crystal; symmetry; case; functional; remark; result
Al5PSb4; I-4; -; DFT-PBEsol; -; "elastic tensor component C13 44.62 GPa; elastic tensor component C33 88.42 GPa; elastic tensor component C44 40.46 GPa; ν_H 0.273; empirically predicted hardness H_V 4.769 GPa; isotropic aggregate V_P 5.035 km/s"
BaCu2Ni; R-3m; (11-20) facet, d_slab = 8.3 Å; hybrid DFT (HSE06); -; electronic DOS in a window of about ±0.2 eV centered on the Fermi energy 0.399 states/eV per atom
SrPt2Ge; P63/mmc; (10-10) surface, 11.3 Å film; v2-sregTM; -; computed E_gap 0.00 eV
Au8CuIn2; Immm; (001) facet, d_slab = 5.9 Å; hybrid DFT (HSE06); -; computed E_gap 0.00 eV
FeHf6Ni; I4/mmm; -; DFT (r2SCAN); -; electronic DOS in a window of about ±0.2 eV centered on the Fermi energy 0.970 states/eV per atom
F5H2K2MnO; P21/m; -; DFT-PBEsol; not the ground state; "computed width of the largest electronic gap close to E_F 0.695 eV; computed occupied-unoccupied gap 0.226 eV"
C2Mo2NbW; P21; -; r2SCAN+D3(BJ); doubtful: it includes the strain energy of another functional's geometry; formation energy from the elements -0.28 eV per atom
AgCd2Cu3Ge2S4Se4; C2; -; PBEsol+D3; doubtful: it includes the strain energy of another functional's geometry; mixing energy relative to Cu2CdGeS2Se2 and Ag2CdGeS2Se2 in the Fmm2 structure -0.970 meV atom⁻¹
CsCu3O2; P-3m1; substitutional Ni impurity at the Cu site (Ni_Cu), 1 out of 18; hybrid DFT (HSE06); -; "computed width of the largest electronic gap close to E_F 2.794 eV; computed occupied-unoccupied gap 2.794 eV; total magnetization of the cell 1 μB; highest spin magnetic moment among all atomic sites 0.956 μB"
ZrSnS3Se; P3m1; Ta substituting for Zr (site 2 of 2), 1 in 6; r2SCAN+D3(BJ); -; "cell length a 3.667 Å; unit cell dimension c 24.04 Å; mean dopant-site bond length (CN = 6) 2.542 Å; relative change in volume per atom -1.414 %"
BaSi2; P6/mmm; -; DFT-PBEsol; -; "electronic DOS in a window of about ±0.2 eV centered on the Fermi energy 0.580 states/eV per atom; avg. Fermi velocity v_F 5.491 10⁵ m/s"
AuFe2Pt; -; (110)-oriented slab, with a thickness of about 8 Å; DFT-PBEsol; -; work function 5.02 eV